## CdZn$_2$S$_3$ [Cc, No. 9], (101) facet
DFT-r2SCAN results
E$_{surf}$: 0.5 J/m2

## FeSc$_2$RuTe$_6$ [Pm, No. 6]
r²SCAN+rVV10 results
net magnetization: 0.0 Bohr magnetons per atom